Simulation summary

In4ZnMgGe2N8 (No. 6), gap: own, wavelength: 589, thickness: 500 by r2SCAN with independent particles and r2SCANh's gap, where absorption reaches 1 per μm → E(α = 1 μm⁻¹) 1.89 eV
Cd9Ga4Te11 (Pmm2) by r2SCAN+rVV10 with independent particles and HSE06's gap, where absorption reaches 1 per μm → E(α = 1 μm⁻¹) 0.82 eV
AlGaTe3 (No. 36), gap: HSE06, wavelength: 589, thickness: 500 by r2SCAN with independent particles and HSE06's gap, where absorption reaches 1 per μm (remark: 1.05 eV above the gap) → E(α = 1 μm⁻¹) 1.69 eV
SrFe2O4 (Pnma), gap: HSE06, wavelength: 193, thickness: 500 by r2SCAN+U with independent particles and HSE06's gap, where absorption reaches 1 per μm (remark: 0.33 eV above the gap) → E(α = 1 μm⁻¹) 3.20 eV
Al6Au5HgMg11LiO24 (No. 2) by r2SCAN with independent particles and HSE06's gap, where absorption reaches 1 per μm → E(α = 1 μm⁻¹) 2.50 eV
CaSi2Se2 (No. 164) by r2SCAN with independent particles and HSE06's gap, where absorption reaches 1 per μm → E(α = 1 μm⁻¹) 1.30 eV
SnIn2Se3 (No. 156) by r2SCAN+rVV10 with independent particles and HSE06's gap, where absorption reaches 1 per μm → E(α = 1 μm⁻¹) 0.86 eV
Cs4Cd3Te7 (Cm) by r2SCAN+rVV10 with independent particles and HSE06's gap, where absorption reaches 1 per μm (remark: by direct transitions alone, 0.09 eV above the indirect gap) → E(α = 1 μm⁻¹) 1.08 eV
Sn3GeS4 (No. 146), gap: HSE06, wavelength: 1000, thickness: 500 by r2SCAN with independent particles and HSE06's gap, where absorption reaches 1 per μm (remark: by direct transitions alone, 0.12 eV above the indirect gap) → E(α = 1 μm⁻¹) 2.01 eV
GeS2 (No. 137) by r2SCAN+D4 with independent particles and HSE06's gap, where absorption reaches 1 per μm (remark: by direct transitions alone, 0.35 eV above the indirect gap) → E(α = 1 μm⁻¹) 2.62 eV
ZnPb2O3 (No. 36) by r2SCAN with independent particles and HSE06's gap, where absorption reaches 1 per μm (remark: by direct transitions alone, 0.05 eV above the indirect gap) → E(α = 1 μm⁻¹) 3.66 eV
PtMn2O6 (No. 162), gap: own, wavelength: 589, thickness: 500 by r2SCAN+U with independent particles and r2SCAN+U's gap, where absorption reaches 1 per μm → E(α = 1 μm⁻¹) 1.27 eV
Rh2GaFeO6 (No. 146) by r2SCAN+U with independent particles and r2SCAN+U's gap, where absorption reaches 1 per μm (remark: by direct transitions alone, 0.08 eV above the indirect gap) → E(α = 1 μm⁻¹) 1.37 eV
Ti2MgBi2PbO9 (No. 158), gap: HSE06, wavelength: 450, thickness: 500 by r2SCAN with independent particles and HSE06's gap, where absorption reaches 1 per μm → E(α = 1 μm⁻¹) 4.11 eV
MoO2Cl2 (C2/m) by r2SCAN with independent particles and HSE06's gap, where absorption reaches 1 per μm (remark: 0.53 eV above the gap) → E(α = 1 μm⁻¹) 3.52 eV
NbIrCa2O6 (No. 14) by r2SCAN with independent particles and HSE06's gap, where absorption reaches 1 per μm → E(α = 1 μm⁻¹) 2.69 eV
Mg3Te2Se2 (No. 14), gap: HSE06, wavelength: 589, thickness: 500 by r2SCAN with independent particles and HSE06's gap, where absorption reaches 1 per μm (remark: by direct transitions alone, 0.33 eV above the indirect gap) → E(α = 1 μm⁻¹) 2.59 eV
Mg9Ca5LiP9S (No. 156), gap: G0W0, wavelength: 589, thickness: 500 by r2SCAN with independent particles and G0W0's gap, where absorption reaches 1 per μm (remark: by direct transitions alone, 1.88 eV above the indirect gap) → E(α = 1 μm⁻¹) 3.69 eV
Fe5O6 (No. 4), gap: own, wavelength: 589, thickness: 30 by r2SCAN+U with independent particles and r2SCAN+U's gap, where absorption reaches 1 per μm (remark: by direct transitions alone, 0.03 eV above the indirect gap) → E(α = 1 μm⁻¹) 1.40 eV
V2TiO4 (No. 62) by r2SCAN+U with independent particles and r2SCAN+U's gap, where absorption reaches 1 per μm → E(α = 1 μm⁻¹) 1.59 eV
GaTlTe2 (No. 140) by an independent-particle absorption spectrum (r2SCAN+rVV10, shifted to HSE06's gap) (remark: 0.46 eV above the gap) → E(α = 1 μm⁻¹) 1.37 eV
InTlO2 (No. 166) by r2SCAN+rVV10 with independent particles and HSE06's gap, where absorption reaches 1 per μm (remark: by direct transitions alone, 0.77 eV above the indirect gap) → E(α = 1 μm⁻¹) 2.11 eV
AuPt2Zr2YSb4 (No. 9) by r2SCAN with independent particles and HSE06's gap, where absorption reaches 1 per μm (remark: by direct transitions alone, 0.27 eV above the indirect gap) → E(α = 1 μm⁻¹) 1.13 eV
scheelite-type ReNaO4, gap: HSE06, wavelength: 470, thickness: 500 by r2SCAN with independent particles and HSE06's gap, where absorption reaches 1 per μm → E(α = 1 μm⁻¹) 5.50 eV